Calculated properties

- orthorhombic Re4Pt5Pb intermetallic (Cmmm): PBE enthalpy of formation -0.06 eV atom⁻¹
- orthorhombic tungsten molybdenum telluride (WMoTe4) (Pmma), compare: mixture: PBEsol against the same mixture PBEsol decomposition energy ΔE_decomp (compound minus competing-phase mixture) 8 meV/atom
- trigonal lithium copper chromium oxide (LiCuCr2O4) (P-3m1): r2SCAN+U cell volume per atom 9.8 Å³/atom
- tetragonal SrCN2 (I4/mcm): HSE06 calculated band-gap energy 4.27 eV